First-principles data

crystal & space group & theory & volume [Å³/atom] \\
\hline
orthorhombic AuAgPd2W2 & Imma & EAM (force field) & 17 \\
trigonal TaHfSi2C4 & P3m1 & PET-OMat-S (machine-learned potential) & 13 \\
rhombohedral Bi4Au3AgO8 & R-3m & r²SCAN & 18 \\
trigonal LiGeBiS3 & P3m1 & MS2 & 21 \\